r2SCAN+U run on delafossite CuYO2 (R-3m), temperature: 300 finished: largest eigenvalue of κ_lat (r2SCAN+U, phonon BTE, T = 300 K) = 25.34 W/mK, average κ_L at 300 K without isotope scattering (r2SCAN+U, phonon BTE) = 21.95 W/mK, Γ_4ph/Γ_total of heat-carrying phonons at 300 K (r2SCAN+U, BTE) = 13.5 %, phonon mean free path at 50% cumulative lattice thermal conductivity at 300 K (BTE, r2SCAN+U) = 133.1 nm, κ_L along c at 300 K (r2SCAN+U, phonon BTE) = 25.34 W/mK
DFT (r2SCAN) run on Sn3ZnO6 (Ia-3) finished: calculated density = 6.56 g/cc, energy relative to competing phases = 292 meV atom⁻¹, cohesive energy per atom = 4.27 eV per atom, total DOS at the Fermi energy = 0.21 per eV per atom
hybrid DFT (HSE06) run on ScY3O6 (Ia-3) finished: total magnetic moment per atom = 0.00 Bohr magnetons per atom
DFT (r2SCAN) run on Mn2NTe (P4/nmm) finished: smallest principal value of the plasma frequency tensor = 0.27 eV, largest principal plasma frequency = 3.20 eV, ω_p,a = 3.20 eV, plasma energy along the b direction = 3.20 eV, plasma frequency ω_p along c = 0.27 eV, r.m.s. velocity on the Fermi surface = 3.87 10⁵ m/s
Boltzmann equation in r2SCAN run on PKU-5 (Al4B6O15), temperature: 300 finished: directionally averaged lattice thermal conductivity κ_L at 300 K from the r2SCAN phonon BTE = 14.89 W/mK, lowest directional κ_L at 300 K (r2SCAN, phonon BTE) = 10.84 W/mK, lattice thermal conductivity anisotropy ratio κ_max/κ_min at 300 K (BTE, r2SCAN) = 2.12, r2SCAN Boltzmann-equation mean phonon linewidth relative to frequency at 300 K = 0.82 %, relative coherence contribution to the lattice thermal conductivity at 300 K (BTE, r2SCAN) = 3.28 %
a model fitted to full electron-phonon transport (PBEsol, on bands fitted to HSE06's, with spin-orbit coupling) run on Bi4Au3Y3 (I-43d), carriers: holes finished: maximum p-type power factor (direction-averaged, from a model fitted to full matrix elements) = 19 μW/(cm K²)
isotropic Eliashberg theory in r2SCAN run on AuCu3-type lanthanum tristannide finished: superconducting transition temperature from isotropic Eliashberg theory = 6.4 K; vs experiment: superconducting temperature = 6 K (approximate value)
r2SCAN+rVV10 run on BeBaSi (P-6m2) finished: computed bandgap = 0.00 eV
r2SCAN+rVV10 run on TlNbO2Br2 (Amm2) finished: K_0 = 57 GPa
DFT (r2SCAN) run on ThGd2SrAs4(121) (P2/c) finished: ionization energy = 3.98 eV
r2SCAN+rVV10 run on Cs4Si4Te3Se7 (Cc) finished: calculated density = 4.01 g/cc, energy relative to competing phases = 2 meV atom⁻¹, cohesive energy per atom = 3.60 eV per atom
DFT (r2SCAN) run on V2F5 (C2/c) finished: K_0 = 64 GPa
hybrid DFT (HSE06) run on ordered Cd0.5Zn0.5SiAs2 (I-42m) finished: computed direct gap E_g^dir = 0.56 eV, computed electronic band gap E_g with SOC included = 0.46 eV
r2SCAN+rVV10 run on Zr2HfB6 (R-3m) finished: total magnetic moment per atom = 0.00 Bohr magnetons per atom
Boltzmann equation in PET-MAD, on a structure that the potential relaxed and DFT didn't run on ZnAl3ZrN5 (P3m1), temperature: 300 finished: average lattice thermal conductivity at 300 K from the Boltzmann transport equation with a machine-learned potential = 30.16 W/mK, phonon thermal conductivity in the direction of highest conductivity at 300 K from Boltzmann transport calculations with an ML potential = 39.48 W/mK, smallest eigenvalue of κ_lat (ML potential, phonon BTE, T = 300 K) = 11.52 W/mK, ratio of largest to smallest principal lattice thermal conductivity at 300 K from the phonon Boltzmann equation with a machine-learnt potential = 3.43, average isotopically pure lattice thermal conductivity at 300 K (BTE, machine-learning potential) = 30.99 W/mK, average phonon linewidth-to-frequency ratio at 300 K from the Boltzmann transport equation with a machine-learned interatomic potential = 1.11 %
DFT (r2SCAN) run on YScTe2 (P-3m1) finished: r.m.s. velocity on the Fermi surface = 4.03 10⁵ m/s, ω_p,a = 2.83 eV, plasma energy along the b direction = 2.83 eV, plasma frequency ω_p along c = 3.71 eV